First-principles data

ordered Sn₀.₅Ge₀.₅ (P-4m2), As on the Ge site (next to 2 Ge and 2 Sn), sublattice concentration 1/16 by r²SCAN+rVV10+SOC → DOS within ~0.4 eV of EF 0.135 states/eV per atom
W₃FeS₄ (P-1) by PBEsol → DOS within ~0.4 eV of EF 0.496 states/eV per atom, spin polarization around the Fermi energy -15.97 %, largest local magnetic moment (spin contribution) 2.776 μB
ScInTe₂ (R3m), As on the Te site (site 1 of 2), sublattice concentration 1/14 by r²SCAN+SOC → DOS within ~0.4 eV of EF 0.125 states/eV per atom
Ga₂Al (P4/mmm), neutral Ga-on-Al antisite defect, 54 atoms/cell by HISS → DOS within ~0.4 eV of EF 0.327 states/eV per atom
L21 TiCu₂Al, Pd on the Cu site, sublattice concentration 1/16 by HSE06 → DOS within ~0.4 eV of EF 0.282 states/eV per atom
WC-type molybdenum monocarbide, Li on the Mo site, sublattice concentration 1/18 by LDA → DOS within ~0.4 eV of EF 0.314 states/eV per atom
copper(II) aluminate (Fd-3m) by r2SCAN → DOS within ~0.4 eV of EF 0.425 states/eV per atom, spin polarization around the Fermi energy -96.71 %, largest local magnetic moment (spin contribution) 0.668 μB
TiNi3Si4 (Pm), neutral Ti vacancy, 32-atom cell by mBEEF → DOS within ~0.4 eV of EF 0.477 states/eV per atom